[PBE+D3] Cd5S2Se2Te (#119): mean electron mass = 0.07 m_e
[PBEsol] Cs2PbGeCl6 (Fm-3m): mean electron mass = 0.20 m_e